DFT results

Task: estimate the harmonic transition-state theory on RPBE//rev-vdW-DF2 result for the reaction SiH3CH3* → SiH2CH3* + H* on Si-terminated NiSi2(111) precovered with 1.7 PF3 per nm² (1.15 nm² cell) (remark: the reactant is unbound in this method, so this means little).
Answer: log10 of the forward rate constant in s⁻¹ (200 °C) 0.4, log10 of the forward rate constant in s⁻¹ (300 °C) 2.3 and log10 of the forward rate constant in s⁻¹ (400 °C) 3.6

Q: What does harmonic transition-state theory on r2SCAN+rVV10//rev-vdW-DF2 give for CHCHCCHO* → CHCHCCO* + H* on Rh(100) (remark: the same calculation in rev-vdW-DF2 missed its lab check on barriers)?
A: The log10 of the forward rate constant in s⁻¹ (200 °C) is 5.6, the log10 of the forward rate constant in s⁻¹ (300 °C) is 7.0, the log10 of the forward rate constant in s⁻¹ (400 °C) is 8.0 and the log10 of the backward rate constant in s⁻¹ (300 °C, per site at unit coverages) is 6.7.

Task: estimate the harmonic transition-state theory on rev-vdW-DF2 result for the reaction CH2C(O)CCHCHC* → CHC(O)CCHCHC* + H* on Pt(111) (remark: this method missed its lab check on barriers).
Answer: log10 of the forward rate constant in s⁻¹ (200 °C) 7.3, log10 of the forward rate constant in s⁻¹ (300 °C) 8.3, log10 of the forward rate constant in s⁻¹ (400 °C) 9.0 and log10 of the backward rate constant in s⁻¹ (300 °C, per site at unit coverages) 6.6

Task: estimate the harmonic transition-state theory on optB88-vdW//rev-vdW-DF2 result for SiClOC(CH3)(CHC(CH3)(O))(a) → SiOC(CH3)(CHC(CH3)(O))(a) + Cl(a) over ScSi(010) (Sc/Si-terminated, axes c < a < b) (remark: the same calculation in rev-vdW-DF2 missed its lab check on barriers).
Answer: log10 of the forward rate constant in s⁻¹ (200 °C) 12.8, log10 of the forward rate constant in s⁻¹ (300 °C) 12.8, log10 of the forward rate constant in s⁻¹ (400 °C) 12.8 and log10 of the backward rate constant in s⁻¹ (300 °C, per site at unit coverages) 4.9